{"formula": "otherwise H-covered Si(111)", "case": "reaction GaCl3(g) → GaCl2* + Cl* (dissociative adsorption) at two neighbouring top atoms (bare Si and bare Si), 1.15 nm² cell", "xc": "r²SCAN+rVV10", "ZPE contribution to the overall reaction energy, from the separated reactants to the product [eV]": 0.03}
{"formula": "tetragonal (P42/nmc) ZrO2 with Sc on 6.25% of the cation sites and Ta on 6.25% of the cation sites", "case": "stress-free, one quasi-random Zr28Sc2Ta2O64 cell", "xc": "hybrid DFT (HSE06)", "remark": "not checked against measurements", "smallest pseudocubic lattice constant [Å]": 5.066, "middle pseudocubic lattice parameter [Å]": 5.067, "longest pseudocubic axis [Å]": 5.203}
{"formula": "bare (110) face of RuAl", "case": "surface Ru atom (bonded to 6 Al and 4 Ru, and to N and Al of the adsorbate; 0.2 Å above the adsorbate-free surface's top heavy atom; one of 2 alike) beside intact adsorbed Al(NMe2)3, coverage 1.00 per nm²", "xc": "r²SCAN on r²SCAN+rVV10 geometries", "Bader atomic charge q(Ru) in the electronic ground state [e]": -1.67, "Q_Bader of Ru (final state, incl. core-hole charge) [e]": -1.46}
{"formula": "Si-doped Σ3 (112)[1-10] symmetric tilt grain boundary of fcc Cu", "case": "substituting for Cu 3.0 Å from the boundary plane, one solute atom per 0.63 nm²", "xc": "DFT (r2SCAN)", "remark": "this method missed its lab check", "solute binding energy relative to a substitutional site in bulk Cu, negative if bound [eV]": -0.11}